{"compound": "BiRuSe", "space_group": "P21/c", "system": "at 300 K", "method": "r2SCAN", "median free path (heat carriers) [nm]": 120, "median speed (heat carriers) [km/s]": 2.4, "median lifetime (heat carriers) [ps]": 43}